{"formula": "MgFeRu", "sg": "Imma, no. 74", "xc": "r2SCAN meta-GGA", "modulus of elasticity in shear [GPa]": 59, "modulus of elasticity in tension [GPa]": 154}
{"formula": "Na2In3Bi3", "sg": "P3m1, no. 156", "xc": "DFT (PBEsol)", "modulus of elasticity in shear [GPa]": 11, "modulus of elasticity in tension [GPa]": 28}
{"formula": "Ta2MoFe6", "sg": "I41/amd, no. 141", "xc": "r2SCAN meta-GGA", "modulus of elasticity in shear [GPa]": 111, "modulus of elasticity in tension [GPa]": 279}
{"formula": "V3O5 (trivanadium pentoxide)", "sg": "Cc, no. 9", "xc": "r²SCAN+U", "modulus of elasticity in shear [GPa]": 93, "modulus of elasticity in tension [GPa]": 243}
{"formula": "Mo3Co4ZnGe4", "sg": "I-42m, no. 121", "xc": "r²SCAN+rVV10", "modulus of elasticity in shear [GPa]": 97, "modulus of elasticity in tension [GPa]": 250}
{"formula": "W2Si", "sg": "Fddd", "xc": "r2SCAN meta-GGA", "modulus of elasticity in shear [GPa]": 162, "modulus of elasticity in tension [GPa]": 412}
{"formula": "Si3PF", "sg": "Cmc21, no. 36", "xc": "r²SCAN+rVV10", "modulus of elasticity in shear [GPa]": 23, "modulus of elasticity in tension [GPa]": 56}
{"formula": "Nb5V2N8", "sg": "Cmcm", "xc": "r2SCAN meta-GGA", "modulus of elasticity in shear [GPa]": 171, "modulus of elasticity in tension [GPa]": 426}